Calculations on triclinic GeSiS2Se2 in P1, No. 1 (P1 site ordering, fraction of unlike pairs = 67%) with PET-OMAD-S (machine-learned potential) yield an energy relative to the C2 order with 67% unlike pairs of -0.034 meV/atom. With DFT-LDA, we obtain for monoclinic SeS2 in C2, No. 5 (C2 site ordering, fraction of unlike pairs = 33%) an energy relative to the C2 order with 67% unlike pairs of -8.013 meV/atom.